Computed values

compound  symmetry  system  method  remark  result
NaHgSbS4  I-4  -  HSE  -  calculated electronic band gap 2.71 eV
CrAuSe₄  P2/m  -  rVV10+SOC  -  net spin moment 0.00 μB per atom
Na₂NiZnO₄  P2/m  -1.2% uniaxial strain along [100]  GGA-PBEsol  -  electronic DOS in a window of about ±0.2 eV centered on the Fermi energy 0.387 states/eV per atom; strain energy 0.896 meV atom⁻¹; applied uniaxial stress (σ > 0 for tension) -2.268 GPa
Ti₂AuC  R3m  -  PET-OMAD-S (machine-learned potential)  -  ΔEf -0.73 eV/atom
Ga3AlN3As  Cm  -  DFT-LDA  -  electronic DOS in a window of about ±0.2 eV centered on the Fermi energy 0.055 states/eV per atom
BaPdNiAl  R3m  -  GGA-PBEsol  -  ΔEf -0.47 eV/atom
RbKCsRhH₆  P3m1  -  HSE  -  calculated electronic band gap 2.98 eV
CrB  Cmcm  +3.6% shear strain between [100] and [010]  WC  -  electronic DOS in a window of about ±0.2 eV centered on the Fermi energy 0.674 states/eV per atom; average electron speed at the Fermi level 3.384 10⁵ m/s
SrGdAu2Ga2  P-3m1  -  GGA-PBEsol  -  volumetric mass density 9.604 g/cm³; ⟨dNN⟩ 2.839 Å; unit-cell parameter a 4.572 Å; lattice parameter c 7.433 Å; mean Gd-site bond distance (CN = 12) 3.063 Å
eta-Hf₃N₂  R3̄m  at 4.5 GPa  HSE  without LO-TO splitting  highest optical phonon frequency at Γ 545 cm-1
HfMoN₂  P6̄  -  PET-OMAD-S (machine-learned potential)  -  C44 155.8 GPa; Poisson's ratio νH in the Hill approximation 0.282; polycrystalline longitudinal elastic wave velocity vl 6.433 km s⁻¹; isotropic aggregate VS 3.545 km s⁻¹; elastic Debye temperature θD 523.2 K
ordered In₀.₂₅Ga₀.₅Al₀.₂₅  Pmmm  -  GGA-PBEsol  -  average volume per atom 19.6 Å³ per atom